Calculated properties

[DFT-r2SCAN] (Si2Ga)≡N• dangling bond near the Si3N4/polar Al0.25Ga0.75N interfaces, 1.1 Å into the amorphous Si3N4 from interface 1, the metal face, (0001), of Al0.25Ga0.75N against Si3N4, total charge +1, reaction: N-H + H on an anion → bare N + H2 (remark: one path at one site in one model; the H2 is bound to the site; not checked against measurements): ΔE of the initial state vs. lone neutral DB, free H2 and one hole at E_VBM(Al0.25Ga0.75N) = -2.81 eV